Simulation summary

| crystal | space group | functional | result |
|---|---|---|---|
| SrY4Al5 | P4/mmm | DFT-r2SCAN | colour CIELAB (L*) 82; colour CIELAB (a*) -1; colour CIELAB (b*) 1; colour CIELAB (C*) 1 |
| At₂Bi₃NaO₄ | Amm2 | r²SCAN shifted to the HSE06 gap | refractive index at long wavelengths 2.54; electronic permittivity 6.45; refractive index at 589 nm 2.80; birefringence at long wavelengths 0.184; birefringence at 589 nm 0.311; onset of direct absorption at 1 per μm 2.35 eV |